Calculated properties

According to r2SCAN, zinc titanium oxide (Zn3Ti2O7) [Cmc21] has a mass density of 5.49 g/cc, a decomposition energy (negative if stable) of 68 meV/atom and a cohesive energy (E_coh) of 5.21 eV/atom. According to r2SCAN, calcium tin fluoride (CaSnF6) [Fm-3m] has a mass density of 3.03 g/cc, a decomposition energy (negative if stable) of -88 meV/atom and a cohesive energy (E_coh) of 4.65 eV/atom.